Computed values

We ran DFT (r2SCAN) on the (210) surface of CaPtSi (P213) and found that its surface energy γ is 1.23 J m⁻².

When GaHgCsSe3 (C2/c) (temperature: 300) is calculated with r2SCAN+rVV10, the lattice thermal conductivity κ_L in the c direction at room temperature from the phonon BTE with the r2SCAN functional is 0.29 W/m·K.

When MoWSe3S (P3m1) is calculated with a fit to the RPA's screening (on r2SCAN's bands), the screening wavenumber is 1.36 Å⁻¹.

We ran PBE0 on Ba4Ca2Si3O9C3N6 (C2/c) and found that its calculated smallest direct band-gap energy E_g,dir is 5.57 eV, its calculated band gap with SOC is 5.45 eV, its calculated density is 3.59 g/cm3 and its energy relative to the most stable decomposition products is 24 meV per atom.

When In4Cs4O7 (C2) is calculated with r2SCAN+rVV10, the calculated density is 5.70 g/cm3, the energy relative to the most stable decomposition products is 21 meV per atom and the E_coh per atom is 3.88 eV per atom.

We ran r2SCAN+rVV10 on the (101) surface of ZrIn2Se3 (P2_1/m) and found that its surface energy γ is 0.34 J m⁻².

We ran DFT (r2SCAN) on Ga4NaF12 (Im-3) and found that its volume per atom is 12.8 Å³ per atom.

When CsZnTh2SbTe4 (I4/mcm) is calculated with DFT (r2SCAN), the net spin moment is 0.00 Bohr magnetons per atom.

When BiNdTe (P4/nmm) is calculated with r2SCAN+rVV10, the ΔE_f is -1.31 eV per atom.

When In3Ni2Sc3 (P-62m) is calculated with DFT (r2SCAN), the charge-current spin polarization P_j (majority spin positive) is 0.00 %, the lowest Drude plasma frequency in any crystal direction is 2.89 eV, the largest principal value of the plasma frequency tensor is 5.52 eV, the ρλ product is 15.4 10⁻¹⁶ Ω m², the ρλ along the best axis is 8.0 10⁻¹⁶ Ω m² and the resistivity times electron mean free path along the axis where the product is largest is 28.2 10⁻¹⁶ Ω m².

We ran r2SCAN+rVV10 on Zr2MgN3 (P-3m1) and found that its spectral width of the hyperbolic region is 0.72 eV, its chroma in the L*a*b* color space is 14, its lightness index L* is 53, its red–green coordinate a* is 13, its b* is -6 and its lowest principal plasma energy is 2.38 eV.

As measured, Cs2Te (Pnma) has a band gap of 3.3 eV. When Cs2Te (P-3m1) is calculated with HSE06+D3, the calculated band gap E_g is 2.42 eV.